Simulation summary

- KMgSb (space group P4/nmm), (001) surface: r²SCAN+rVV10 E_vac − E_VBM 2.40 eV